DFT results

MgTe2Zn (P-4m2) | PET-OMat-S (machine-learned potential) | atomic volume: 32.0 Å^3/atom
AlGa2Li3OS5 (Cm) | SevenNet-0 (machine-learned potential) | atomic volume: 15.9 Å^3/atom
GeNbO8ScSi (I-4m2) | GGA-PBEsol | atomic volume: 10.8 Å^3/atom
O3TaW (Cm) | PET-MAD-S 1.6 (machine-learned potential) | atomic volume: 11.1 Å^3/atom